Calculated properties

Au₃Ag₇ [No. 12] by DFT (PBEsol) (remark: without LO-TO splitting) → highest zone-center phonon 171 cm-1
MgZnSe₂ [No. 123] by SevenNet-0 (machine-learned potential) (remark: without LO-TO splitting) → highest zone-center phonon 205 cm-1
CdPb₄Se₅ [No. 139] by PET-OMat-S (machine-learned potential) (remark: without LO-TO splitting) → highest zone-center phonon 162 cm-1
VCo₂Al [No. 123] by MACE-MPA-0 (machine-learned potential) (remark: without LO-TO splitting) → highest zone-center phonon 365 cm-1